| formula | case | theory | remark | infrared intensity lost (per cell, as that of one line of the same height) [km/mol] |
|---|---|---|---|---|
| α-cristobalite SiO2(101) with 4.9 single silanols per nm² | loss peak (mostly the O-H stretch of OH bonded to Hf; the higher in wavenumber of 2 such) in the infrared difference spectrum (after less before, reacting groups only, field normal to the surface, 20 cm-1 line width) of the step Hf-O-H* + HfCl4 → Hf-O-HfCl3* + HCl (earlier: HfCl4 binds at O-H and loses Cl as HCl, then H2O replaces the grafted group's Cl with OH, releasing HCl (three times)), 1.6 nm² cell | r²SCAN+rVV10 | not checked against measurements; the product may have lower forms | 100 |